First-principles data

rhombohedral NbMn in R-3m, +3% shear, axes [1-100] and [0001] by PBE => mean nearest-neighbor separation 2.569 angstrom, smallest first-neighbour distance of manganese 2.569 angstrom, largest Mn–ligand distance in the first coordination shell 2.627 angstrom
orthorhombic WMo2 in Fmmm, +1.2% shear, axes [100] and [001] by PBEsol => mean nearest-neighbor separation 2.700 angstrom, smallest first-neighbour distance of tungsten 2.707 angstrom, largest W–ligand distance in the first coordination shell 2.737 angstrom
rhombohedral MoSeTe in R3m, +2.25% shear, axes [1-100] and [11-20] by PBE+D3(BJ) => mean nearest-neighbor separation 2.590 angstrom, smallest first-neighbour distance of tellurium 2.702 angstrom, largest Te–ligand distance in the first coordination shell 2.718 angstrom
monoclinic In2Ga3Al3N8 in Cm, uniaxial strain ∥ [001]: +1.5%, transverse dimensions constant by PBE => mean nearest-neighbor separation 1.956 angstrom, smallest first-neighbour distance of indium 2.114 angstrom, largest In–ligand distance in the first coordination shell 2.168 angstrom
NiAs-type NiS, +1.2% shear, axes [11-20] and [1-100] by PBE => mean nearest-neighbor separation 2.368 angstrom, smallest first-neighbour distance of sulfur 2.368 angstrom, largest S–ligand distance in the first coordination shell 2.387 angstrom
tetragonal ReMoO6 in P4mm, with the lattice vectors of WMoO6 by PBEsol (remark: doubtful) => mean nearest-neighbor separation 1.821 angstrom, mean bond length between the Re site and its 5 nearest neighbours 1.854 angstrom
orthorhombic Sc2Mo4Al3C3 in Cmcm, +1.6% biaxial (001) strain at constant perpendicular cell length by PBE => mean nearest-neighbor separation 2.291 angstrom, smallest first-neighbour distance of aluminum 2.740 angstrom, largest Al–ligand distance in the first coordination shell 2.842 angstrom
rhombohedral MgZnO2 in R3m, -4.5% biaxial (0001) strain at constant perpendicular cell length by PBE => mean nearest-neighbor separation 1.931 angstrom, smallest first-neighbour distance of zinc 1.947 angstrom, largest Zn–ligand distance in the first coordination shell 1.957 angstrom
cubic CsGeI3, with the lattice vectors of RbGeI3 by PBEsol => mean nearest-neighbor separation 3.144 angstrom, mean bond length between the Cs site and its 12 nearest neighbours 4.106 angstrom
orthorhombic CdInAlO4 in Imma, +2.25% shear, axes [001] and [100] by PBE => mean nearest-neighbor separation 2.022 angstrom, smallest first-neighbour distance of indium 2.160 angstrom, largest In–ligand distance in the first coordination shell 2.212 angstrom
rhombohedral Pd3Bi2Se2 in R-3m, with the lattice vectors of Pd3Bi2S2 by PBEsol => mean nearest-neighbor separation 2.526 angstrom, mean bond length between the Se site and its 3 nearest neighbours 2.408 angstrom
rhombohedral LaYAl2O6 in R32, -2.4% biaxial (0001) strain at constant perpendicular cell length by PBE => mean nearest-neighbor separation 1.969 angstrom, smallest first-neighbour distance of aluminum 1.873 angstrom, largest Al–ligand distance in the first coordination shell 1.893 angstrom
tetragonal CrN in I4/mmm, +1% biaxial (001) strain at constant perpendicular cell length by PBEsol => mean nearest-neighbor separation 2.030 angstrom, smallest first-neighbour distance of chromium 2.030 angstrom, largest Cr–ligand distance in the first coordination shell 2.060 angstrom
orthorhombic TaNbO5 in Pmn21, uniaxial strain ∥ [001]: +3%, transverse dimensions constant by PBE => mean nearest-neighbor separation 1.898 angstrom, smallest first-neighbour distance of oxygen 1.802 angstrom, largest O–ligand distance in the first coordination shell 2.341 angstrom
W4Se5Te3 in Cm, +1.5% uniaxial strain along [001], other dimensions held by PBE+D3(BJ) => mean nearest-neighbor separation 2.586 angstrom, smallest first-neighbour distance of tellurium 2.718 angstrom, largest Te–ligand distance in the first coordination shell 2.735 angstrom
trigonal Y2LuScO6 in P3m1, +1.5% biaxial (0001) strain at constant perpendicular cell length by PBE => mean nearest-neighbor separation 2.237 angstrom, smallest first-neighbour distance of yttrium 2.180 angstrom, largest Y–ligand distance in the first coordination shell 2.628 angstrom
vacancy-ordered double perovskite Cs2SnI6, uniaxial strain ∥ [111]: -2.25%, transverse dimensions constant by PBE => mean nearest-neighbor separation 3.192 angstrom, smallest first-neighbour distance of iodine 2.907 angstrom, largest I–ligand distance in the first coordination shell 2.907 angstrom
hexagonal Na2V3S6Te in P-62m, +1.12% shear, axes [0001] and [1-100] by r2SCAN => mean nearest-neighbor separation 2.447 angstrom, smallest first-neighbour distance of tellurium 2.765 angstrom, largest Te–ligand distance in the first coordination shell 2.765 angstrom
Ga2SeS, nanosheet by PBEsol => mean nearest-neighbor separation 2.395 angstrom, height difference Δz between the highest and lowest atoms 4.698 angstrom, a 3.653 angstrom, mean bond length between the Ga site and its 4 nearest neighbours 2.405 angstrom
monoclinic Ge6SSe2Te3 in C2, +1% biaxial (001) strain at constant perpendicular cell length by PBE => mean nearest-neighbor separation 2.668 angstrom, smallest first-neighbour distance of germanium 2.465 angstrom, largest Ge–ligand distance in the first coordination shell 3.168 angstrom
In3PSb2 in Imm2, +1.5% uniaxial strain along [100], other dimensions held by PBEsol => mean nearest-neighbor separation 2.656 angstrom, smallest first-neighbour distance of antimony 2.814 angstrom, largest Sb–ligand distance in the first coordination shell 2.833 angstrom
C, nanosheet, -1% in-plane uniaxial strain perpendicular to the shortest lattice vector by PBEsol (remark: doubtful: the k-mesh, or the interpolation on it, may be too coarse) => mean nearest-neighbor separation 1.408 angstrom, smallest first-neighbour distance of carbon 1.408 angstrom, largest C–ligand distance in the first coordination shell 1.419 angstrom, in-plane transverse strain 0.259 %
RbGaSiO4 in P63, on the lattice of RbAlSiO4 by PBE => mean nearest-neighbor separation 1.858 angstrom, mean bond length between the Ga site and its 4 nearest neighbours 1.839 angstrom
trigonal Ag3AuI4 in P3m1, -1.5% biaxial (0001) strain at constant perpendicular cell length by PBE+D3(BJ) => mean nearest-neighbor separation 2.860 angstrom, smallest first-neighbour distance of silver 2.855 angstrom, largest Ag–ligand distance in the first coordination shell 2.925 angstrom